First-principles data

Calculations on the (100) surface of MgLa2Y (space group I-4m2) (slab thickness = 9.9 Å) with r²SCAN+rVV10 yield an electronic density of states near the Fermi level (within about 0.2 eV) of 1.474 states/eV per atom.

With BEEF-vdW, we obtain for the (11-20) surface of Ba2AuN (space group R3m) (slab thickness = 6.0 Å) an IP of 2.78 eV.

With DFT-PBEsol, we obtain for Br substituting for Se in Nb5Se4 (space group I4/m) (1 of 12 replaced) an electronic density of states near the Fermi level (within about 0.4 eV) of 0.570 states/eV per atom.

Calculations on a freestanding sheet of NbS2 (space group R3m) (number of layers: 2) with r²SCAN+D3(BJ) yield a cleaving energy of 0.64 J/m2.

With hybrid DFT (HSE06), we obtain for the (001) surface of Sc5ZrRu6 (space group Immm) (slab thickness = 6.7 Å) a calculated band-gap energy of 0.00 eV.

Calculations on Ti substituting for Zr in YZrN2 (space group R-3m) (1 of 7 replaced) with hybrid DFT (HSE06) yield an electronic density of states near the Fermi level (within about 0.4 eV) of 0.197 states/eV per atom.

Calculations on Ta8NiPt3 (space group P422) with EAM (force field) yield a GH of 54.88 GPa, an E_VRH of 149.4 GPa, a maximum zone-centre vibrational frequency of the computational cell of 234.5 cm-1, an alloy formation enthalpy from the I4/mcm parent compounds Ta2Ni and Ta2Pt of -3.585 meV atom⁻¹, a VRH Poisson's ratio of 0.361 and a polycrystalline longitudinal sound velocity of 3.878 km s⁻¹.

Calculations on the (001) surface of BaZnSn2 (space group Cmcm) (9.5 Å film) with r²SCAN+SOC (remark: doubtful: it includes the strain energy of another functional's geometry) yield a γ_surf of 0.59 J/m2.

With DFT (LDA), we obtain for the neutral O self-interstitial in NaBaNb2O6 (space group Cmmm) (pure-element reservoirs, 30-atom supercell) (remark: doubtful: it includes the strain energy of another functional's geometry) a defect formation enthalpy ΔHf of -1.64 eV.

With DFT (LDA), we obtain for ordered MgTe0.25Se0.75 (space group Pm-3m) (remark: doubtful: it includes the strain energy of another functional's geometry) an alloy formation enthalpy from the Fm-3m parent compounds MgSe and MgTe of 43.90 meV atom⁻¹.

With hybrid DFT (HSE06), we obtain for B substituting for Sb (site 1 of 2) in GeSb2Te4 (space group R3m) (1 of 8 replaced) a calculated widest gap in the density of states around EF of 0.260 eV and a calculated energy of the lowest unoccupied state relative to the highest occupied state of 0.260 eV.

With hybrid DFT (HSE06), we obtain for Fe substituting for Ga (site 3 of 8) in Ga8As7Sb (space group Pm) (1 in 16) (remark: doubtful: the moment doesn't fit the electron count, so bands are partly filled on this k-mesh) a calculated widest gap in the density of states around EF of 0.596 eV, a calculated energy of the lowest unoccupied state relative to the highest occupied state of 0.000 eV, a total spin magnetic moment of the cell of 3.252 μB and a largest local spin magnetic moment μ_spin of 3.384 μB.

Calculations on V substituting for Mo in CaMo2O4 (space group Imma) (1 in 8) with rev-vdW-DF2 (remark: doubtful: the moment doesn't fit the electron count, so bands are partly filled on this k-mesh) yield a total spin magnetic moment of the cell of 3.446 μB and a largest local spin magnetic moment μ_spin of 1.635 μB.

Calculations on ordered HfTe1.75S0.25 (space group P3m1) with r²SCAN+D3(BJ) yield a ΔEf of -1.09 eV/atom.

With DFT-PBEsol, we obtain for Al6As5Sb (space group P3m1) a calculated widest gap in the density of states around EF of 0.479 eV and a calculated energy of the lowest unoccupied state relative to the highest occupied state of 0.479 eV.

Calculations on the (001) surface of Mg3PdIn (space group C2/m) (8.7 Å film) with DFT (LDA) (remark: doubtful) yield an electronic density of states near the Fermi level (within about 0.2 eV) of 0.556 states/eV per atom.